A neutral O vacancy (3-fold site) in BaAl2Ti2O8 in P-3 (26-atom cell, from the pure elements) was studied in HSE06 (remark: doubtful: it includes the strain energy of another functional's geometry), where its formation energy E_f equals 6.22 eV. The neutral H interstitial (H_i) in triclinic Al11FeLa in P-1 (26 atoms/cell) was studied in r2SCAN+SOC, where its DOS near EF (about ±0.4 eV) equals 0.414 states/eV per atom. Within HSEsol, the (010) surface plane of monoclinic UCaBa2O6 in P21/c (12.2 Å thick layer) is found to have an ionization potential of 5.66 eV. A substitutional N impurity at the C site (NC) in orthorhombic Si5C in Cmc21 (1 of 6 replaced) was studied in PBEsol, where its ΔE_sub equals -1.51 eV. Within PBEsol, Zr4RhGa in I422 is found to have a C33 of 180.8 GPa, a C44 of 45.53 GPa, a Poisson's ratio from the Hill-averaged bulk and shear moduli of 0.370, a longitudinal wave velocity of the polycrystalline aggregate of 4.824 km s⁻¹, a transverse wave speed cT in a polycrystalline solid of 2.191 km s⁻¹ and a θD from the mean sound velocity of 274.1 K. Within HSE06, a substitutional Na impurity at the Ge site (NaGe) (site 2 of 2) in α-Ge3N4 (1 of 12 replaced) is found to have a unit cell dimension a of 8.418 Å, a c-axis length of 5.925 Å, an average distance from the impurity site to the 4 nearest atoms of 2.146 Å and a relative change in mean atomic volume of 4.038 %. 2H-NbS2 in P63/mmc was studied in HSE06, where its DOS near EF (about ±0.4 eV) equals 0.611 states/eV per atom. The (110) surface plane of cubic AgAuYMg in F-43m (7.3 Å thick layer) was studied in SevenNet-0 (machine-learned potential), where its surface energy γ equals 0.79 J/m². Within HSE06, MgNiO2 in Pmmm is found to have a theoretical max. energy gap near EF of 4.736 eV, a theoretical ε(lowest unoccupied) − ε(highest occupied) of 4.736 eV and a largest local magnetic moment (spin contribution) of 1.689 μB. Within SCAN+rVV10, a neutral vacant Sr site (VSr) in tetragonal MnSrP in P4/nmm (relative to the pure elements, supercell of 24 atoms) (remark: doubtful: it includes the strain energy of another functional's geometry) is found to have a formation energy E_f of 2.12 eV. Within WC, cubic Al2Ta3C in P4132 (remark: doubtful: it includes the strain energy of another functional's geometry) is found to have an enthalpy of formation of -0.48 eV/atom. The (010) surface plane of monoclinic ZnCaBa in C2/m (6.7 Å thick layer) was studied in r2SCAN+SOC, where its DOS near EF (about ±0.2 eV) equals 1.110 states/eV per atom.